gaseous Hf(NMe2)3(OiPr)⁻, doublet, anion of: tris(dimethylamido)(isopropoxo)hafnium | ωB97X-D3(BJ) (remark: the ion is at best metastable) | maximum N-Hf-O angle 159 degrees